First-principles data

ordered Zn0.5Cd0.5SiAs2 [#82]; DFT (LDA); V/N: 21.9 A^3/atom
Pd4Pt4Fe [#139]; DFT-PBEsol; V/N: 14.5 A^3/atom
Sc2FePt [P4/mmm]; r2SCAN+rVV10; V/N: 16.0 A^3/atom
ordered In0.6Ga0.4P [#44]; r2SCAN+D3(BJ)-ATM; V/N: 23.2 A^3/atom
Sn2Pd4ScMg [#166]; DFT-r2SCAN; V/N: 17.1 A^3/atom
Ta2IrNiSi4 [Pm]; DFT-r2SCAN; V/N: 14.4 A^3/atom
AlTi4N2O [#38]; MACE-MPA-0 (machine-learned potential); V/N: 11.3 A^3/atom
SnZn5CaLi5 [#8]; SG4; V/N: 17.0 A^3/atom